DFT results

Calculations on an O atom (bonded to 1 Ga and 3 Zn; to 1 In, 1 Ga and 3 Zn without the defect; 3.18 Å from the defect) at an O vacancy (charge 0; the missing O was bonded to 1 Ga and 3 Zn; nearest metals Zn at 1.7 Å, Zn at 1.8 Å, Ga at 1.8 Å, Zn at 2.6 Å and In at 3.4 Å) in amorphous InGaZnO4 with HSE06 on r²SCAN geometries (remark: such values missed their lab check; a learned potential made the glass; the sign means little, as η is near 1) yield a ¹⁷O quadrupolar coupling constant C_Q of -2.38 MHz.

Calculations on initially bare bixbyite In2O3(111), after adsorbing 6.8 HCl per nm² (1.78 nm² cell) with HSE06//r²SCAN+rVV10 (remark: a rebuilt layer, which a real surface needn't reach) yield a ΔE_vac vs. the unmodified surface (referenced to the potential deep in the slab) of 1.52 eV.

Calculations on an O atom (bonded to 2 Si at 1.62 to 1.67 Å with an angle of 119°; 1.4 Å from the defect's centre; 1.3 Å into the Si from the interface) at a regular Si-Si bond with added H and NH2 (charge 0; 0.4 Å into the Si from the interface) in a stack of SiO2 on (001) silicon (model 2) with HSE06 hybrid DFT (remark: one small model of the interface) yield a net charge on O from ground-state IAO population analysis of -0.91 e.

Calculations on an ordered monolayer of the silanetriol C12H25F3O3Si (O-H* + R-Si(OH)3 → O-Si(OH)2R* + H2O, R = 12,12,12-trifluorododecyl) on (101) surface of α-cristobalite SiO2 with a single-silanol density of 4.9 nm⁻² (surface density 4.9 molecules per nm², 2 in each cell) with r²SCAN+rVV10 on rev-vdW-DF2 geometries (remark: not checked against measurements; the silanes aren't cross-linked) yield a per-molecule reaction energy ΔEr (from the uncoated surface and gaseous reactant, ΔEr < 0 favorable) of -1.68 eV.

With optB88-vdW//rev-vdW-DF2, we obtain for the reaction dmap* → CH3N(CH3)CH2C(CH3)O* + H* on Si-terminated NiSi2(111) (dmap: 1-dimethylamino-2-propoxide) (remark: the same calculation in rev-vdW-DF2 missed its lab check; the barrier may be too low, as DFT didn't follow the whole path) a reaction barrier measured from the adsorbed reactant of 1.58 eV.

Calculations on Sc-doped layered hexagonal GaN (8.33% of cation sites, layers held flat) (epitaxially strained to the (0001) plane of the wurtzite phase at -1% biaxial strain, single Ga44Sc4N48 SQS) with r²SCAN+rVV10 (remark: not checked against measurements) yield a ΔE relative to the wurtzite film of 570.0 meV per formula unit.

With RPBE on r²SCAN+rVV10 geometries, we obtain for 1T-SnS2 monolayer, free-standing, with one top-side S point vacancy and one W atom (remark: the same calculation in r2SCAN+rVV10 missed its lab check; may not be converged) an adsorption energy at the most stable site, relative to the isolated atom (positive = bound) of 7.64 eV, a transition-state energy for penetration relative to the free atom of -4.43 eV, a ΔE at the most stable site, relative to an adatom on the defect-free sheet of -2.44 eV and a saddle-point energy for permeation through the sheet, relative to an adatom on the pristine sheet of 0.77 eV.

Calculations on the reaction CH2CHCH2* → CH2CHCH* + H* on Si-terminated PtSi(011) (axes b < a < c) with harmonic transition-state theory on RPBE//rev-vdW-DF2 yield a 200 °C forward rate constant, log10(k/s⁻¹) of 3.6, a 300 °C forward rate constant, log10(k/s⁻¹) of 5.3, a 400 °C forward rate constant, log10(k/s⁻¹) of 6.5 and a log₁₀(k_−1/s⁻¹), reverse step, per site with θ = 1 for each reacting adsorbate, T = 300 °C of -0.6.